First-principles data

The model's 15 Hf atoms bonded to seven O in the amorphous HfO2 in a stack of HfO2/SiO2 on Si(001) (model 2) was studied in PBEsol on HSE06 geometries (remark: atoms' shifts narrowly missed their lab check; one small model of the interface; the frozen core made Hf's shifts 21% too large in test molecules), where its site-averaged Hf 4f XPS binding energy shift from the mean peak position inside the amorphous HfO2 (initial-state approximation) equals 0.26 eV, its min. initial-state Hf 4f CLS (vs. a-HfO2 interior average) equals -0.21 eV and its highest initial-state Hf 4f CLS from the average line in the interior of the amorphous HfO2 equals 0.87 eV. The model's 2 Hf atoms bonded to six O and one W in the amorphous HfO2 in a stack of amorphous HfO2 layer between (110)-oriented tungsten electrodes with an additional 6.2 oxygen atoms per square nanometre was studied in PBEsol on r²SCAN geometries (remark: atoms' shifts narrowly missed their lab check; one small model of the interface; the stack has a lower, rebuilt form; the shift's zero is unsure by a few tenths of an eV; the frozen core made Hf's shifts 21% too large in test molecules), where its mean Hf 4f initial-state CLS with respect to the average line position 3–5.5 Å from the metal in a-HfO2 equals 0.03 eV, its lowest initial-state Hf 4f chemical shift referenced to the mean peak position in amorphous HfO2 between 3 and 5.5 Å from the metal equals -0.17 eV and its maximum initial-state Hf 4f core-level shift relative to the mean line in amorphous HfO2 3 to 5.5 Å from the metal equals 0.22 eV. Within PBEsol on r²SCAN geometries, the model's 3 Hf atoms bonded to six O and one N in the amorphous HfO2 in a stack of amorphous HfO2 film with TiN(001) top and bottom electrodes (remark: atoms' shifts narrowly missed their lab check; one small model of the interface; the stack has a lower, rebuilt form; the shift's zero is unsure by a few tenths of an eV; the frozen core made Hf's shifts 21% too large in test molecules) is found to have a mean Hf 4f initial-state CLS with respect to the average line position 3–5.5 Å from the metal in a-HfO2 of 0.18 eV, a lowest initial-state Hf 4f chemical shift referenced to the mean peak position in amorphous HfO2 between 3 and 5.5 Å from the metal of -0.06 eV and a maximum initial-state Hf 4f core-level shift relative to the mean line in amorphous HfO2 3 to 5.5 Å from the metal of 0.31 eV. The model's 4 Hf atoms bonded to five O and one N in the amorphous HfO2 in a stack of HfO2/SiO2 (both amorphous) between (001)-oriented TiN electrodes with O added at an areal density of 1.7 nm⁻² was studied in PBEsol on r²SCAN geometries (remark: atoms' shifts narrowly missed their lab check; one small model of the interface; the shift's zero is unsure by a few tenths of an eV; the frozen core made Hf's shifts 21% too large in test molecules), where its mean Hf 4f initial-state CLS with respect to the average line position 3–5.5 Å from the metal in a-HfO2 equals -0.43 eV, its lowest initial-state Hf 4f chemical shift referenced to the mean peak position in amorphous HfO2 between 3 and 5.5 Å from the metal equals -0.58 eV and its maximum initial-state Hf 4f core-level shift relative to the mean line in amorphous HfO2 3 to 5.5 Å from the metal equals -0.06 eV. The model's 6 Hf atoms bonded to five O and one As in the amorphous HfO2 in a stack of HfO2 on GaAs(110) was studied in PBEsol on HSE06 geometries (remark: atoms' shifts narrowly missed their lab check; one small model of the interface; the frozen core made Hf's shifts 21% too large in test molecules), where its site-averaged Hf 4f XPS binding energy shift from the mean peak position inside the amorphous HfO2 (initial-state approximation) equals 0.13 eV, its min. initial-state Hf 4f CLS (vs. a-HfO2 interior average) equals 0.01 eV and its highest initial-state Hf 4f CLS from the average line in the interior of the amorphous HfO2 equals 0.25 eV.